Calculated properties

According to DFT-r2SCAN, TiVB2P in P3m1 has a formation energy from the elements of -1.0 eV/atom.

At the r²SCAN+D4, averaged at 300 K level, GaTeI in P-3m1 shows an average effective mass of holes of 2.26 mₑ.

According to DFT-PBEsol, KGaSnO4 in C2/m (temperature: 300) has a maximum directional κ_lat at T = 300 K from the phonon BTE with PBEsol force constants of 6.33 W/m-K, an average lattice thermal conductivity of the isotopically pure crystal at 300 K (BTE, PBEsol) of 4.86 W/m-K, a relative contribution of four-phonon processes to the scattering of heat-carrying modes at 300 K, from the Boltzmann transport equation with the PBEsol functional of 8 % and a MFP above which phonons contribute half of κL at 300 K from the Boltzmann transport equation with PBEsol of 15.5 nm.

At the r²SCAN+rVV10 level, KBaBiTe in P21/m shows a calculated electronic band gap of 0.0 eV.

According to DFT-r2SCAN, Ti3Tc2Ag7 in P4/mmm has an electron-phonon resistivity at 300 K of 14 μΩ cm.

At the DFT-r2SCAN level, WTcSb in F-43m shows a r2SCAN (∂p/∂T)_V at 300 K of 3.43 MPa/K and an abs(mean αL) (r2SCAN, 300 K) of 5.7 ppm/°C.

At the DFT-r2SCAN level, Mg2RhAl in F-43m shows a solar absorptance αs (flat surface) of 36 %, a −ε1/ε2 at 633 nm of 0.00, a reflectance R at λ = 633 nm of 33 %, a T_vis (daylight, 10 nm thick film) of 42 %, a difference in reflectivity between polarization directions at a wavelength of 633 nm of 0 points and a second-highest principal plasma energy divided by the highest of 1.

According to DFT-PBE, TiMo in Imma has a formation energy from the elements of -0.1 eV/atom.

At the DFT-r2SCAN level, Pt5PbSi in P4/mmm shows a calculated electronic band gap of 0.0 eV.

According to DFT-HSE06, cesium dichlorobromide in R-3m has a calculated electronic band gap of 3.6 eV.

According to DFT-r2SCAN, PbSb2O6-type CaSb2O6 in P-31m has a total magnetic moment per atom of 0.0 μ_B/atom.

At the r²SCAN+rVV10 level, Ga2Sb2Te5 in R3m shows an average volume per atom of 32 Å3/atom.

According to DFT-r2SCAN, BiCuS2 in Cmc21 has a formation energy from the elements of -0.3 eV/atom. In experiments on BiCuS2 (Pnma), the formation enthalpy is -138.2 kJ/mol (298 K, EMF).

At the DFT-HSE06 level, Rb4Ta3SbO12 in R3m shows a formation energy from the elements of -2.3 eV/atom.

According to DFT-r2SCAN, Nb2Tc3Fe in P4/mmm has an average volume per atom of 15 Å3/atom.

At the r²SCAN+rVV10 level, Ba3NbBi5 in P63/mcm shows a formation energy ΔEcp relative to the most competing phases of 78 meV atom⁻¹ and a N(EF) of 0.58 per eV per atom.